First-principles data

With DFT-PBEsol, we obtain for rock-salt AgCl (Fm-3m) (started as P21/m) a formation energy of -0.42 eV/atom. As measured, it has a formation enthalpy of -127 kJ/mol (cubic, 298 K).
Calculations on cubic ordered Cr₃Ga₀.₅Al₀.₅ (Pm-3) with MACE-MPA-0 (machine-learned potential) yield a lowest optical phonon at the zone centre (negative if imaginary) of 147.9 cm⁻¹.
Calculations on Ga2TeSe (Cm) with PBE+D3(BJ) yield a longest distance from Te to its first shell of neighbours of 2.714 Å.
With MACE-MPA-0 (machine-learned potential), we obtain for orthorhombic BaAg₂ZrTe₄ (Cmm2) a volume of 36.0 Å³/atom.
Calculations on Ba2PbHf3O9 (P4/mmm) with MACE-MPA-0 (machine-learned potential) yield a shear modulus (Hill average) of 92.23 GPa, a Young's modulus (Hill average) of 233.3 GPa, an elastic constant C11 of 306.6 GPa, an elastic constant C12 of 97.19 GPa, an elastic constant C13 of 93.90 GPa and an elastic constant C33 of 306.6 GPa.
Calculations on tetragonal RuMoN (P4/nmm) with DFT-PBEsol (remark: doubtful) yield a resistivity times mean free path, ρλ (along c) of 26.36 10⁻¹⁶ Ω m².
With DFT-PBE, we obtain for CuAu-type Ga₀.₅In₀.₅P a formation energy of -0.30 eV/atom.
With DFT-r2SCAN, we obtain for hexagonal quicksilver (P6/mmm) (+1.6% uniaxial strain along [0001]) a lattice constant a of 5.428 Å, a lattice constant c of 3.254 Å, a density of 12.04 g/cm³, a mean distance to the nearest neighbour of 3.174 Å, a shortest distance from Hg to its first shell of neighbours of 3.134 Å and a longest distance from Hg to its first shell of neighbours of 3.531 Å. When unstrained Hg (solid, R-3m) is measured, the density is 14.26 g/cm³ (solid).
With DFT-PBE, we obtain for monoclinic Nb₅VN₃ (Cm) (+1.5% biaxial strain in the (001) plane) a lattice constant a of 5.315 Å, a lattice constant b of 9.256 Å, a lattice constant c of 4.866 Å, a density of 7.736 g/cm³, a mean distance to the nearest neighbour of 2.117 Å and a shortest distance from Nb to its first shell of neighbours of 2.141 Å.
With HSEsol, we obtain for orthorhombic HfVTi₂O₈ (Cmm2) a largest spin moment on one atom of 0.972 μB.
With rev-vdW-DF2, we obtain for tetragonal ordered Ba₀.₅Sr₀.₅TiO₃ (P4/mmm) (at 6 GPa) a volume of 12.1 Å³/atom.
With LDA+SOC, we obtain for Ta2Mo3Co3 (Amm2) (at 10 GPa) a density of states within about 0.2 eV of the Fermi level of 1.225 states/eV per atom.
Calculations on trigonal NbWS₃Se (P3m1) with GFN1-xTB (tight binding) yield a density of states within about 0.2 eV of the Fermi level of 0.771 states/eV per atom.
With PBE+U, we obtain for rhombohedral Cs₂MnI₆O₁₈ (R-3) a largest spin moment on one atom of 3.160 μB.
Calculations on WTiO4 (P-6m2) with PBE+D3(BJ) yield a lowest optical phonon at the zone centre (negative if imaginary) of -230.3 cm⁻¹.
With TPSS, we obtain for orthorhombic ordered Ba₀.₅Ca₀.₅SnO₃ (Amm2) (on the lattice of BaCaTi2O6) a hole mass (harmonic mean over directions) of 1.140 m_e.
Calculations on orthorhombic Ce₂HfO₆ (Immm) with DFT-PBEsol (remark: doubtful) yield a mean electron effective mass of 4.87 m_e.
With PBE0, we obtain for orthorhombic Sn₂CSi₅ (Cmm2) (-2.25% uniaxial strain along [010], other dimensions held) (remark: doubtful: the k-points may have missed a band edge, or a crossing of bands) a computed band gap of 0.36 eV.
With PET-OMAD-S (machine-learned potential), we obtain for cubic cesium hexaiodozirconate (-0.8% biaxial strain in the (001) plane) an energy relative to the unstrained cell of 0.340 meV/atom and a mean in-plane stress, positive in tension of -0.162 GPa.
Calculations on cubic CsBaI₃ (Pm-3m) with SevenNet-0+D3(BJ) (machine-learned potential) (remark: without LO-TO splitting) yield a highest zone-center phonon frequency of 126 cm-1.
Calculations on hexagonal NbMoN₂ (P-6m2) (at 5 GPa) with MACE-MPA-0 (machine-learned potential) yield a volume of 10.4 Å³/atom.
Calculations on orthorhombic MnFe₃Ge₈ (C222) (+2% uniaxial strain along [010]) with DFT (LDA) yield a net magnetic moment of 0.34 μB/atom.
Calculations on monoclinic Na₂LiSc₃S₆ (P2/m) (at 5 GPa) with RPBE yield a volume of 18.0 Å³/atom.
Calculations on Sc3Zn2CdGa3O12 (Cm) (-1% uniaxial strain along [010]) with PET-OMAD-S (machine-learned potential) yield a volume of 11.5 Å³/atom.
With DFT-PBEsol, we obtain for CsCl-type lead monotelluride a density of 9.278 g/cm³, a mean distance to the nearest neighbour of 3.389 Å, a lattice constant a of 3.913 Å and a shortest distance from Pb to another atom of 3.389 Å. In experiments on PbTe (altaite, Fm-3m), the density is 8.2 g/cm³ (specific gravity).
With GW (G0W0 from PBE), we obtain for trigonal ordered Al₀.₅Ga₀.₅N (P3m1) a computed smallest direct gap of 4.062 eV.
With DFT-PBEsol, we obtain for monoclinic La₄Y₂O₉ (C2/m) (at 5 GPa) a longest distance from La to its first shell of neighbours of 2.753 Å and a change in volume of -3.708 %.
With DFT-PBE, we obtain for trigonal Fe₂Co₇Ni (P3m1) a density of states within about 0.2 eV of the Fermi level of 1.012 states/eV per atom, a spin polarisation near the Fermi level of -62.15 % and a largest spin moment on one atom of 2.399 μB.
With HSE06@PBE, we obtain for a 2D sheet of ordered Cd₀.₅Zn₀.₅F₂ (+1.2% uniaxial strain along a shortest lattice vector) an ionization energy of 10.66 eV.
With CHGNet 0.3.0 (machine-learned potential), we obtain for orthorhombic Ba₂MnVO₆ (Pmm2) (+1.5% biaxial strain in the (001) plane) a volume of 13.7 Å³/atom.
Calculations on geikielite (magnesium titanium trioxide) (-3% uniaxial strain along [11-20], other dimensions held) with PET-OMat-S (machine-learned potential) yield an energy relative to the unstrained cell of 9.409 meV/atom and a uniaxial stress, positive in tension of -9.630 GPa.
With PET-OMAD-S (machine-learned potential), we obtain for WC-type MoN (P-6m2) an elastic constant C44 of 99.91 GPa.